rev-vdW-DF2 predicts that SiBrCl adsorbed on C49 TiSi₂(021) with Si termination (a < c < b setting) (remark: some starts fell apart, so it may be short-lived) has a shortest bond from adsorbate Si to surface Si of 2.39 Å, a Cl-Si bond length within the adsorbate of 2.09 Å and a Si-Br bond length within the adsorbate of 2.28 Å.
rev-vdW-DF2 predicts that SiF₂ on Si-terminated tetragonal WSi₂(112) has a shortest bond from adsorbate Si to surface Si of 2.29 Å, a shortest bond from adsorbate Si to surface W of 2.51 Å and a F-Si bond length within the adsorbate of 1.61 Å.
rev-vdW-DF2 gives atomic Si on Si-precovered Mo(110) (16.9 Si/nm²) (1.12 nm² cell) a shortest bond from adsorbate Si to surface Si of 2.41 Å.
rev-vdW-DF2 gives SiBr on Si-terminated tetragonal MoSi₂(112) (remark: the surface itself rearranges) a shortest bond from adsorbate Si to surface Si of 2.39 Å, a shortest bond from adsorbate Si to surface Mo of 2.65 Å and a Si-Br bond length within the adsorbate of 2.27 Å.